{"compound": "the aqueous conversion of [Sr(C10H12N2O8)(H2O)3]²⁻ (tricapped trigonal prismatic, singlet, ligand bound by 2 amine N and 4 carboxyl O) to [Sr(C10H12N2O8)(H2O)2]²⁻ (dodecahedral, singlet, ligand bound by 2 amine N and 4 carboxyl O)", "system": "balanced by liquid water; ligand, in any protonation state: ethylenediaminetetraacetate", "method": "PBE0-D3(BJ)/SMD//B3LYP-D4 with no outer waters", "remark": "not checked against measurements", "standard Gibbs energy change at 25 °C [kJ/mol]": -19.7}
{"compound": "fluorinated bixbyite In2O3(111), with 3.4 F per nm²", "system": "ligand transfer F* + AlCl(CH3)2 → CH3* + AlFCl(CH3), which hands CH3 to a top In atom (originally bonded to 3 O and 3 F; already with 2 CH3 in place of as many F; already 2.7 Å from its original site), 1.78 nm² cell", "method": "HSE06-D3(BJ)//r²SCAN+rVV10", "remark": "r2SCAN+rVV10 missed its lab check on barriers; the barrier may be largely the molecule's release from another site; the reagent may bind far more strongly at the surface's O", "activation barrier (from the adsorbed state) [eV]": 1.62}
{"compound": "HfSiO4", "space_group": "I41/amd", "system": "Al on Si's site next to P on Si's site, charge +1, spin 1/2, about Cs symmetry, nucleus: P with 4 O at 1.54 Å, part of the defect, 5.23 Å from the atom with the most spin", "method": "r²SCAN on HSE06 geometries", "remark": "the isotropic part lacks core polarization", "isotropic ³¹P hyperfine coupling a [MHz]": -0.35, "axial ³¹P hyperfine coupling b (A∥ = a + 2b) [MHz]": 0.19}
{"compound": "α-Al2O3", "system": "Hg(Al), charge 0, spin 1/2, about C1 symmetry, nucleus: O with 3 Al at 1.83 to 1.98 Å and 1 Hg at 2.05 Å, 4.13 Å from the atom with the most spin", "method": "DFT-HSE06", "net p spin on the atom (in its PAW sphere) [electrons]": 0.185}
{"compound": "a shorted capacitor of polar (Pca21) Hf0.5Zr0.5O2 (111) between Ru(0001) electrodes", "system": "6 cation planes thick, ordered alloy, hcp Ru strained to fit the film, abrupt single-domain model, polarization counted from cubic fluorite, with Sr in place of all the outermost cations and 1 O removed for each outermost cation at its top interface, polarized away from the top interface, polarity named as it started, at the interface that the polarization points away from", "method": "r²SCAN+rVV10", "remark": "not checked against measurements; the film didn't stay uniform, so its phase and any polarization are only the starting ones; the film reconstructed here", "areal density of contacts from the film's O to the electrode's Ru [per nm²]": 8.8, "shortest length of contacts from the film's O to the electrode's Ru [Å]": 2.05, "mean length of contacts from the film's O to the electrode's Ru [Å]": 2.14, "areal density of contacts from the film's Sr to the electrode's Ru [per nm²]": 30.9, "shortest length of contacts from the film's Sr to the electrode's Ru [Å]": 3.03, "mean length of contacts from the film's Sr to the electrode's Ru [Å]": 3.58}
{"compound": "SiH2I2* dissociation into SiH2I* and I* on the Si-terminated (112) surface of tetragonal MoSi2 with 14.5 preadsorbed F atoms per nm²", "system": "surface cell area 1.24 nm²", "method": "harmonic transition-state theory on optB88-vdW//rev-vdW-DF2", "remark": "the same calculation in rev-vdW-DF2 missed its lab check on clean surfaces' barriers; the surface itself rearranges; an adsorbed state may be short-lived; the layer has a lower arrangement that the search missed; the layer rearranges into a higher form than its reference, and a lower one may exist; may include a further rebuilding of the surface; only an estimate, as no saddle converged", "log10 of the forward rate constant in s⁻¹ (200 °C)": -36.7, "log10 of the forward rate constant in s⁻¹ (300 °C)": -28.2, "log10 of the forward rate constant in s⁻¹ (400 °C)": -22.2}
{"compound": "fluorinated m-HfO2(-111) at a coverage of 18.3 F atoms nm⁻²", "system": "surface Hf atom (bonded to 4 F and 4 O; 2.2 Å below the adsorbate-free surface's top heavy atom) beside intact adsorbed SiH3(NiPr2), adsorbate coverage of 0.76 per nm²", "method": "r²SCAN ΔSCF on r²SCAN+rVV10 geometries", "remark": "its lab check passed, but had no case like this; the surface is metastable, as it has a lower form; its calibration, in a metal, may not carry over; a bond of the surface opens; less sure, as electrons probably drifted into a level that the hole pulls down; less sure for a transition metal in a compound", "core-level Hf 4f7/2 binding energy (from the vacuum level of the adsorbate-free surface, calibrated to one measured line) [eV]": 24.61}
{"compound": "InP (110) surface, bare before adsorption, with 2.7 × 10¹⁴ Br atoms/cm² adsorbed", "system": "1.47 nm² surface cell", "method": "r²SCAN+rVV10", "remark": "a rebuilt layer, which a real surface needn't reach; this method missed its lab check on level shifts", "highest occupied level of the slab's upper half (relative to vacuum) [eV]": -6.14, "lowest unoccupied level of the slab's upper half (relative to vacuum) [eV]": -4.78}
{"compound": "reaction 2 WOF4(g) + 3/2 SiH4(g) → W(s) + WO2F2(g) + 3/2 SiF4(g) + 3 H2(g)", "method": "CCSD(T) with measured sublimation enthalpies", "reaction enthalpy at 298 K [eV]": -5.69}
{"compound": "amorphous phase of Na2Si2O5", "system": "one N2 molecule, at one cell's bottleneck, in a ring of 2 Na, 4 Si and 6 O atoms, centred 2.23 Å from the nearest atom of the undisturbed glass, closest contact N to Na 2.44 Å", "method": "r²SCAN+rVV10", "remark": "not checked against measurements; a learned potential made the glass", "barrier to permeation (highest point of the easiest path through the glass, relative to the free gas) [eV]": 1.23, "barrier to diffusion (highest point of the easiest path through the glass, relative to the lowest site) [eV]": 1.56, "zero-point correction to the barrier to permeation [eV]": 0.06}
{"compound": "gaseous Mo(C6H6)(CO)", "system": "name: (benzene)(carbonyl)molybdenum", "method": "binary-encounter-Bethe (BEB) theory on G0W0 levels//ωB97X-D3(BJ)", "remark": "not checked against measurements", "peak total electron-impact ionization cross section [Å²]": 25.9, "electron energy at the peak of the ionization cross section [eV]": 69}
{"compound": "wurtzite GaN", "space_group": "P63mc, No. 186", "system": "Pd(Ga), charge 0, spin 3/2, about C3v symmetry, nucleus: Ga with 4 N at 1.94 to 1.95 Å, 3.21 Å from the atom with the most spin, mean of 3 alike", "method": "DFT-HSE06", "remark": "the isotropic part lacks core polarization", "isotropic ⁶⁹Ga hyperfine coupling a [MHz]": -8.31, "axial ⁶⁹Ga hyperfine coupling b (A∥ = a + 2b) [MHz]": 0.73}
{"compound": "amorphous indium gallium oxide with an atomic In:Ga ratio of 3:1", "system": "In atom (neighbours O at 2.03, 2.05, 2.15 and 2.21 Å; nearest metal Ga at 3.12 Å; 2.26 Å from the defect) at an O vacancy (charge +1; the missing O was bonded to 2 In and 1 Ga; nearest metals Ga at 1.7 Å, In at 2.3 Å, In at 2.4 Å, In at 3.1 Å and Ga at 3.5 Å)", "method": "DFT-r2SCAN", "remark": "not checked against measurements; a learned potential made the glass; this method's Ga and In couplings were 30 to 70% too small in two measured radicals; the isotropic part lacks core polarization; this form is never the stable one in HSE06", "isotropic ¹¹⁵In hyperfine coupling [MHz]": 59.5, "principal ¹¹⁵In hyperfine value (smallest in size) [MHz]": 48.1, "principal ¹¹⁵In hyperfine value (middle in size) [MHz]": 52.9, "principal ¹¹⁵In hyperfine value (largest in size) [MHz]": 77.4}
{"compound": "gas-phase reaction LaCp2F → LaCp2 + F", "method": "a collision-limit estimate on r²SCAN-D4//PBE0-D3(BJ)", "remark": "not checked against measurements", "log10 of an upper bound on the high-pressure rate constant in s⁻¹ (200 °C)": -54.4, "log10 of an upper bound on the high-pressure rate constant in s⁻¹ (300 °C)": -42.0, "log10 of an upper bound on the high-pressure rate constant in s⁻¹ (400 °C)": -33.2}
{"compound": "BH2OC(CH3)(CHC(CH3)(O)) on Ir(100)", "method": "r²SCAN+rVV10//rev-vdW-DF2", "remark": "the same calculation in rev-vdW-DF2 missed its lab check; a bond is so stretched that an adsorbate may be little more than its pieces; a lower, chelated state may have been missed; some starts fell apart, so it may be short-lived", "adsorption energy (negative if bound) [eV]": -2.93, "formation energy (against BH3(g), H2O(g), CH4(g) and H2(g)) [eV]": 1.32}
{"compound": "initial complex formed between TaCl2F3 and HCl in the gas phase before protolytic cleavage to TaCl3F2 and HF", "system": "spin multiplicity 1", "method": "ωB97M-V//ωB97X-D3(BJ)", "remark": "not checked against measurements", "enthalpy at 298 K relative to the separated reactants [kJ/mol]": -21.6}